Relaxed structures from a DFT study of Ge on Ga's site at the Ga core of the Lomer edge dislocation in GaAs (F-43m)

They can include metastable forms and reference structures, such as a clean host or a free molecule. Learned potentials proposed many of the starting structures, and made any amorphous part.

The defect in the dipole's cell (As280Ga279Ge, charge +1), relaxed in r2SCAN:
560
Lattice="19.9079 -20.1493 -2.0116 19.9108 20.1493 1.9971 0 0 16.0337" pbc="T T T"
Ga 19.936 -18.007 -0.007
As 22.029 -16.564 -0.007
As 18.066 -16.511 -0.008
Ga 24.428 -12.283 -0.006
Ga 20.437 -12.249 -0.007
Ga 16.543 -12.14 -0.006
Ga 12.63 -11.976 -0.005
As 26.512 -10.889 -0.014
As 18.531 -10.753 -0.007
As 22.452 -10.812 -0.009
As 10.615 -10.671 -0.004
As 14.637 -10.676 -0.006
Ga 8.633 -6.675 -0.003
Ga 12.597 -6.674 -0.005
Ga 16.5 -6.566 -0.006
Ga 20.372 -6.478 -0.009
Ga 24.382 -6.469 -0.01
Ga 28.47 -6.373 -0.01
Ga 32.58 -6.373 -0.011
As 10.615 -5.36 -0.004
As 6.726 -5.225 -0.003
As 14.505 -5.226 -0.006
As 18.359 -5.041 -0.008
As 22.322 -5.031 -0.009
As 26.359 -4.975 -0.01
As 34.691 -4.975 -0.012
As 30.525 -4.852 -0.011
Ga 9.398 -1.243 -0.004
Ga 11.833 -1.243 -0.004
Ga 1.524 -0.75 -0.001
Ga 5.528 -0.839 -0.002
Ga 15.702 -0.839 -0.007
Ga 19.707 -0.75 -0.008
Ga 23.737 -0.7 -0.009
Ga 37.314 -0.7 -0.014
Ga 27.824 -0.62 -0.01
Ga 33.227 -0.619 -0.012
As 19.547 -19.406 1.997
Ga 18.286 -15.095 1.997
Ga 22.248 -15.142 1.998
As 20.323 -13.672 1.997
As 24.338 -13.734 1.997
As 16.474 -13.517 1.998
Ga 18.53 -9.36 1.997
Ga 22.455 -9.367 1.996
Ga 26.503 -9.393 1.995
Ga 30.525 -9.389 2.003
Ga 10.615 -9.33 2
Ga 14.626 -9.331 1.998
As 8.606 -8.015 2.001
As 12.623 -8.014 1.999
As 16.578 -7.933 1.998
As 20.472 -7.901 1.996
As 24.466 -7.932 1.993
As 28.511 -7.872 1.994
Ga 10.615 -4.028 2
Ga 6.843 -3.866 2.001
Ga 14.389 -3.867 1.998
Ga 18.169 -3.631 1.997
Ga 22.138 -3.599 1.995
Ga 26.226 -3.518 1.994
Ga 34.826 -3.519 1.992
Ga 30.526 -3.358 1.994
As 8.788 -2.511 2
As 12.443 -2.513 2
As 5.113 -2.222 2.005
As 16.117 -2.222 2
As 20.056 -2.153 1.997
As 24.064 -2.119 1.995
As 36.986 -2.119 1.991
As 28.227 -2.022 1.994
As 32.824 -2.022 1.992
Ga 8.112 1.898 1.992
Ga 13.118 1.899 1.989
Ga 4.022 2.087 2.005
Ga 17.21 2.087 1.999
Ga 21.205 2.142 1.996
Ga 25.135 2.205 1.996
Ga 35.916 2.206 1.99
Ga 28.794 2.684 1.993
Ga 32.258 2.684 1.992
As 10.616 3.127 1.994
As 6.206 3.47 2.012
As 15.026 3.469 2.009
As 19.112 3.585 1.998
As 23.075 3.638 1.997
As 26.772 3.935 1.994
As 34.279 3.935 1.992
As 30.526 4.281 1.993
Ga 8.612 7.733 2.031
Ga 12.621 7.733 2.031
Ga 16.713 7.866 2.002
Ga 20.705 7.899 1.998
Ga 24.598 8.009 1.995
Ga 28.511 8.173 1.994
As 10.616 9.256 2.005
As 14.629 9.26 1.996
As 18.689 9.336 1.998
As 22.61 9.396 1.996
As 26.504 9.473 1.995
Ga 24.643 13.584 1.995
Ga 16.76 13.679 1.999
Ga 20.77 13.671 1.997
As 18.819 15.119 1.997
As 22.783 15.108 1.996
Ga 19.942 -18.005 4.001
As 22.036 -16.566 4.001
As 18.068 -16.511 4.001
Ga 24.426 -12.28 4.001
Ga 20.436 -12.249 4.001
Ga 16.542 -12.14 4.002
Ga 12.63 -11.976 4.003
As 26.508 -10.882 4
As 18.53 -10.753 4.002
As 22.45 -10.811 4
As 10.615 -10.671 4.005
As 14.637 -10.676 4.003
Ga 8.633 -6.674 4.005
Ga 12.597 -6.673 4.003
Ga 16.498 -6.565 4.002
Ga 20.371 -6.478 4
Ga 24.381 -6.469 3.998
Ga 28.469 -6.373 3.999
Ga 32.582 -6.373 3.998
As 10.615 -5.358 4.005
As 6.727 -5.224 4.006
As 14.504 -5.224 4.003
As 18.358 -5.04 4.002
As 22.322 -5.03 3.999
As 26.358 -4.974 3.998
As 34.692 -4.975 3.996
As 30.525 -4.853 3.997
Ga 9.399 -1.24 4.003
Ga 11.833 -1.241 4.002
Ga 5.542 -0.828 4.006
Ga 15.688 -0.828 4.001
Ga 1.529 -0.748 4.009
Ga 19.703 -0.748 4.002
Ga 23.735 -0.7 4
Ga 37.316 -0.7 3.995
Ga 27.823 -0.619 3.998
Ga 33.228 -0.619 3.996
As 7.749 0.528 4.01
As 13.482 0.529 4.006
As 3.668 0.689 4.011
As 17.563 0.689 4.005
As 21.592 0.743 4.001
As 25.627 0.817 4
As 35.425 0.818 3.994
As 29.283 1.346 3.998
As 31.769 1.346 3.996
Ga 10.617 4.667 4.018
Ga 6.388 4.914 4.016
Ga 14.845 4.914 4.013
Ga 18.893 5.007 4.004
Ga 22.856 5.053 4.001
Ga 26.682 5.307 3.999
Ga 34.37 5.308 3.996
Ga 30.526 5.58 3.997
As 8.573 6.218 4.016
As 12.659 6.217 4.015
As 16.803 6.414 4.005
As 20.818 6.477 4.002
As 24.667 6.632 3.999
As 28.517 6.839 3.998
As 32.535 6.84 3.996
Ga 14.639 10.756 4.005
Ga 18.687 10.782 4.003
Ga 22.612 10.789 4
Ga 26.516 10.817 3.999
As 16.675 12.217 4.002
As 20.67 12.248 4.001
As 24.563 12.217 4
As 12.631 12.277 4.005
Ga 19.004 16.55 4.002
Ga 22.973 16.518 4.002
As 21.086 17.996 4.002
As 19.549 -19.406 6.005
Ga 18.286 -15.095 6.005
Ga 22.251 -15.141 6.004
As 20.324 -13.672 6.004
As 24.341 -13.736 6.003
As 16.474 -13.517 6.006
Ga 18.529 -9.36 6.006
Ga 22.453 -9.365 6.003
Ga 26.499 -9.388 6.002
Ga 30.525 -9.393 6.001
Ga 10.615 -9.329 6.008
Ga 14.625 -9.331 6.007
As 8.607 -8.014 6.01
As 12.623 -8.013 6.008
As 16.577 -7.932 6.006
As 20.47 -7.9 6.005
As 24.463 -7.928 6.003
As 28.511 -7.872 6.002
Ga 10.616 -4.025 6.008
Ga 6.844 -3.863 6.01
Ga 14.388 -3.864 6.007
Ga 18.165 -3.627 6.005
Ga 22.137 -3.599 6.004
Ga 26.224 -3.518 6.002
Ga 34.827 -3.518 6
Ga 30.526 -3.358 6.001
As 8.789 -2.508 6.009
As 12.442 -2.509 6.008
As 5.118 -2.216 6.012
As 16.113 -2.215 6.007
As 20.054 -2.152 6.006
As 24.062 -2.118 6.004
As 36.988 -2.118 5.999
As 28.226 -2.022 6.002
As 32.825 -2.022 6
Ga 8.175 1.914 6.011
Ga 13.057 1.914 6.008
Ga 4.043 2.096 6.013
Ga 17.19 2.096 6.007
Ga 21.199 2.144 6.005
Ga 25.133 2.205 6.004
Ga 35.919 2.206 5.998
Ga 28.793 2.684 6.002
Ga 32.258 2.684 6.001
As 10.616 3.106 6.001
As 6.232 3.468 6.013
As 14.999 3.467 6.01
As 19.104 3.583 6.007
As 23.073 3.637 6.005
As 26.771 3.934 6.002
As 34.28 3.935 6
As 30.526 4.28 6.001
Ga 8.597 7.73 6.018
Ga 12.636 7.73 6.018
Ga 16.715 7.868 6.009
Ga 20.706 7.9 6.006
Ga 24.599 8.009 6.004
Ga 28.512 8.172 6.003
As 10.616 9.248 6.011
As 14.634 9.267 6.01
As 18.692 9.337 6.007
As 22.612 9.397 6.004
As 26.504 9.473 6.004
Ga 24.644 13.585 6.004
Ga 16.761 13.68 6.007
Ga 20.771 13.671 6.006
As 18.82 15.119 6.006
As 22.784 15.109 6.006
Ga 19.942 -18.005 8.009
As 22.036 -16.566 8.007
As 18.068 -16.511 8.009
Ga 24.426 -12.28 8.005
Ga 20.436 -12.249 8.008
Ga 16.542 -12.14 8.01
Ga 12.63 -11.976 8.011
As 26.508 -10.882 8.004
As 18.529 -10.753 8.01
As 22.45 -10.811 8.007
As 10.615 -10.671 8.013
As 14.637 -10.676 8.011
Ga 8.634 -6.672 8.014
Ga 12.597 -6.672 8.011
Ga 16.498 -6.564 8.01
Ga 20.37 -6.477 8.009
Ga 24.381 -6.469 8.007
Ga 28.469 -6.373 8.004
Ga 32.582 -6.373 8.004
As 10.615 -5.356 8.013
As 6.727 -5.223 8.014
As 14.504 -5.223 8.011
As 18.356 -5.039 8.009
As 22.321 -5.03 8.009
As 26.358 -4.974 8.006
As 34.692 -4.974 8.005
As 30.525 -4.853 8.005
Ga 9.399 -1.235 8.013
Ga 11.833 -1.236 8.012
Ga 5.548 -0.823 8.015
Ga 15.683 -0.823 8.01
Ga 1.532 -0.746 8.016
Ga 19.699 -0.746 8.009
Ga 23.733 -0.699 8.008
Ga 37.318 -0.699 8.003
Ga 27.823 -0.619 8.006
Ga 33.229 -0.619 8.004
As 7.749 0.531 8.014
As 13.482 0.531 8.011
As 3.672 0.692 8.016
As 17.559 0.692 8.009
As 21.591 0.743 8.009
As 25.626 0.817 8.008
As 35.425 0.818 8.003
As 29.283 1.346 8.006
As 31.769 1.346 8.005
Ga 10.616 4.641 8.013
Ga 6.395 4.914 8.014
Ga 14.837 4.914 8.011
Ga 18.891 5.008 8.01
Ga 22.855 5.053 8.009
Ga 26.682 5.307 8.007
Ga 34.37 5.308 8.004
Ga 30.526 5.58 8.005
As 8.578 6.215 8.013
As 12.654 6.214 8.012
As 16.8 6.413 8.011
As 20.817 6.477 8.01
As 24.667 6.632 8.008
As 28.517 6.839 8.007
As 32.535 6.84 8.005
Ga 14.643 10.761 8.012
Ga 18.689 10.783 8.011
Ga 22.613 10.79 8.009
Ga 26.516 10.818 8.008
As 16.679 12.22 8.012
As 20.671 12.249 8.01
As 24.564 12.218 8.008
As 12.631 12.277 8.012
Ga 22.977 16.522 8.009
Ga 19.006 16.55 8.011
As 21.088 17.997 8.01
As 19.547 -19.406 10.013
Ga 18.286 -15.095 10.013
Ga 22.248 -15.142 10.01
As 20.323 -13.672 10.012
As 24.338 -13.735 10.009
As 16.474 -13.517 10.015
Ga 18.53 -9.36 10.014
Ga 22.454 -9.367 10.011
Ga 26.503 -9.393 10.009
Ga 30.525 -9.389 10
Ga 10.615 -9.33 10.017
Ga 14.626 -9.331 10.015
As 8.607 -8.014 10.018
As 12.623 -8.014 10.015
As 16.578 -7.932 10.014
As 20.471 -7.901 10.013
As 24.466 -7.932 10.012
As 28.511 -7.872 10.009
Ga 10.616 -4.025 10.017
Ga 6.844 -3.863 10.018
Ga 14.388 -3.864 10.016
Ga 18.165 -3.627 10.013
Ga 22.136 -3.598 10.012
Ga 26.225 -3.518 10.01
Ga 34.826 -3.518 10.008
Ga 30.526 -3.357 10.009
As 8.789 -2.507 10.017
As 12.442 -2.509 10.017
As 5.118 -2.216 10.018
As 16.113 -2.215 10.013
As 20.054 -2.152 10.012
As 24.063 -2.118 10.012
As 36.988 -2.118 10.007
As 28.226 -2.022 10.011
As 32.825 -2.022 10.009
Ga 8.175 1.914 10.017
Ga 13.057 1.914 10.014
Ga 4.043 2.096 10.019
Ga 17.19 2.096 10.012
Ga 21.199 2.144 10.013
Ga 25.134 2.205 10.012
Ga 35.918 2.206 10.007
Ga 28.793 2.684 10.01
Ga 32.258 2.684 10.009
As 10.616 3.106 10.024
As 6.232 3.468 10.016
As 14.999 3.467 10.012
As 19.104 3.583 10.013
As 23.073 3.637 10.013
As 26.771 3.934 10.011
As 34.28 3.935 10.008
As 30.526 4.28 10.01
Ga 8.597 7.73 10.008
Ga 12.636 7.73 10.007
Ga 16.715 7.868 10.013
Ga 20.706 7.9 10.013
Ga 24.599 8.009 10.012
Ga 28.512 8.172 10.011
As 10.616 9.247 10.014
As 14.634 9.267 10.014
As 18.692 9.337 10.014
As 22.612 9.397 10.012
As 26.504 9.473 10.012
Ga 24.644 13.586 10.012
Ga 16.762 13.68 10.016
Ga 20.772 13.673 10.014
As 18.82 15.119 10.015
As 22.785 15.11 10.014
Ga 19.936 -18.006 12.018
As 22.029 -16.564 12.015
As 18.066 -16.511 12.017
Ga 24.428 -12.283 12.012
Ga 20.437 -12.249 12.016
Ga 16.543 -12.14 12.018
Ga 12.63 -11.976 12.02
As 26.512 -10.889 12.018
As 18.531 -10.753 12.018
As 22.452 -10.812 12.016
As 10.615 -10.671 12.021
As 14.637 -10.676 12.019
Ga 8.633 -6.674 12.022
Ga 12.597 -6.673 12.02
Ga 16.499 -6.565 12.018
Ga 20.371 -6.478 12.016
Ga 24.382 -6.469 12.015
Ga 28.47 -6.373 12.013
Ga 32.58 -6.373 12.012
As 10.615 -5.358 12.02
As 6.726 -5.224 12.022
As 14.504 -5.224 12.019
As 18.358 -5.04 12.016
As 22.322 -5.03 12.016
As 26.359 -4.974 12.015
As 34.691 -4.975 12.013
As 30.525 -4.852 12.014
Ga 9.399 -1.24 12.023
Ga 11.833 -1.241 12.023
Ga 5.543 -0.828 12.024
Ga 15.688 -0.828 12.019
Ga 1.529 -0.748 12.024
Ga 19.703 -0.748 12.017
Ga 23.735 -0.7 12.016
Ga 37.316 -0.699 12.011
Ga 27.823 -0.619 12.015
Ga 33.228 -0.619 12.013
As 7.749 0.529 12.019
As 13.482 0.529 12.015
As 3.668 0.689 12.021
As 17.563 0.689 12.014
As 21.593 0.743 12.016
As 25.627 0.817 12.017
As 35.425 0.818 12.011
As 29.283 1.346 12.014
As 31.769 1.347 12.013
Ga 10.617 4.668 12.007
Ga 6.389 4.914 12.013
Ga 14.845 4.914 12.009
Ga 18.893 5.007 12.016
Ga 22.856 5.053 12.017
Ga 26.682 5.307 12.015
Ga 34.37 5.308 12.012
Ga 30.526 5.58 12.014
As 8.574 6.218 12.011
As 12.659 6.218 12.009
As 16.803 6.414 12.017
As 20.818 6.477 12.017
As 24.667 6.632 12.016
As 28.517 6.839 12.015
As 32.535 6.84 12.013
Ga 14.639 10.756 12.018
Ga 18.688 10.782 12.018
Ga 22.612 10.789 12.016
Ga 26.516 10.818 12.016
As 16.676 12.217 12.021
As 20.67 12.248 12.018
As 24.564 12.217 12.016
As 12.631 12.277 12.02
Ga 22.977 16.522 12.018
Ga 19.006 16.551 12.019
As 21.088 17.998 12.017
As 19.544 -19.407 14.022
Ga 18.288 -15.096 14.022
Ga 22.251 -15.145 14.021
As 20.327 -13.671 14.021
As 24.348 -13.733 14.02
As 16.475 -13.516 14.023
Ga 18.53 -9.36 14.022
Ga 22.455 -9.367 14.02
Ga 26.503 -9.391 14.019
Ga 30.525 -9.388 14.018
Ga 10.615 -9.33 14.025
Ga 14.626 -9.331 14.023
As 8.606 -8.015 14.026
As 12.623 -8.014 14.024
As 16.579 -7.933 14.023
As 20.472 -7.901 14.021
As 24.466 -7.931 14.019
As 28.511 -7.872 14.018
Ga 10.616 -4.028 14.025
Ga 6.843 -3.866 14.027
Ga 14.389 -3.867 14.024
Ga 18.169 -3.631 14.021
Ga 22.138 -3.6 14.02
Ga 26.226 -3.519 14.019
Ga 34.825 -3.519 14.017
Ga 30.526 -3.358 14.018
As 8.788 -2.512 14.025
As 12.443 -2.513 14.025
As 5.113 -2.222 14.025
As 16.117 -2.222 14.02
As 20.056 -2.153 14.021
As 24.064 -2.119 14.02
As 36.986 -2.119 14.015
As 28.227 -2.022 14.019
As 32.824 -2.022 14.017
Ga 8.113 1.899 14.036
Ga 13.119 1.899 14.033
Ga 4.023 2.087 14.027
Ga 17.21 2.087 14.02
Ga 21.205 2.143 14.021
Ga 25.135 2.205 14.021
Ga 35.917 2.206 14.015
Ga 28.794 2.684 14.019
Ga 32.258 2.684 14.018
As 10.616 3.128 14.031
As 6.206 3.47 14.017
As 15.026 3.469 14.014
As 19.112 3.585 14.021
As 23.075 3.638 14.022
As 26.772 3.935 14.019
As 34.28 3.935 14.017
As 30.526 4.281 14.018
Ga 8.612 7.733 13.995
Ga 12.621 7.733 13.994
Ga 16.714 7.866 14.02
Ga 20.705 7.899 14.021
Ga 24.598 8.009 14.02
Ga 28.511 8.173 14.019
As 10.617 9.256 14.021
As 14.629 9.26 14.028
As 18.689 9.336 14.023
As 22.611 9.396 14.021
As 26.504 9.473 14.02
Ga 24.643 13.585 14.02
Ga 16.761 13.68 14.024
Ga 20.77 13.671 14.022
As 18.82 15.119 14.022
As 22.783 15.108 14.02
As 7.731 0.511 16.031
As 13.5 0.511 16.028
As 3.662 0.687 16.033
As 17.569 0.687 16.026
As 21.595 0.742 16.025
As 25.629 0.817 16.025
As 35.423 0.818 16.019
As 29.283 1.346 16.023
As 31.768 1.347 16.022
Ge 10.617 4.66 16.029
Ga 6.373 4.88 16.031
Ga 14.861 4.879 16.028
Ga 18.89 5.004 16.027
Ga 22.854 5.053 16.026
Ga 26.681 5.307 16.024
Ga 34.371 5.308 16.021
Ga 30.526 5.58 16.022
As 8.575 6.218 16.03
As 12.659 6.219 16.029
As 16.793 6.416 16.028
As 20.814 6.478 16.026
As 24.665 6.632 16.024
As 28.516 6.839 16.023
As 32.536 6.84 16.021
Ga 14.639 10.758 16.028
Ga 18.687 10.781 16.028
Ga 22.612 10.789 16.025
Ga 26.515 10.817 16.024
As 16.676 12.217 16.028
As 20.669 12.248 16.026
As 24.563 12.217 16.024
As 12.631 12.277 16.029
Ga 19.004 16.55 16.027
Ga 22.973 16.518 16.025
As 21.086 17.996 16.025
